We ran r²SCAN+rVV10 on a bilayer of α-In2Se3-type In2S3 (fourfold side down) on α-In2Se3-type In2S3 (fourfold side up) in AcBbA AbBcA stacking (at +4% biaxial strain, sites lettered from the bottom, anions in capitals) (remark: not checked against measurements) and found that its interlayer sliding energy measured from the AcBbA BcCaB registry is 115.22 meV per unit cell and its distance from the top atomic plane of the lower layer to the bottom atomic plane of the upper layer is 3.853 Å.
We ran optB86b-vdW on a bilayer of α-In2Se3-type In2Te3 (fourfold side down) on α-In2Se3-type In2Te3 (fourfold side up) midway between AcBbA BcCaB and AcBbA CaAbC stacking (sites lettered from the bottom, anions in capitals) (remark: not checked against measurements; a layer's own planes slip at some shifts, so it may keep its form only by symmetry; sensitive to the choice of valence shells) and found that its interlayer sliding energy measured from the AcBbA BcCaB registry is 26.45 meV per unit cell and its distance from the top atomic plane of the lower layer to the bottom atomic plane of the upper layer is 3.388 Å.